Computed values

With B2GP-PLYP-D3(BJ)//ωB97X-D3(BJ), we obtain for cleavage of the Ga(OH)–O bond in gas-phase GaO(OH) (remark: not checked against measurements) a BDE at 0 K of 3.27 eV.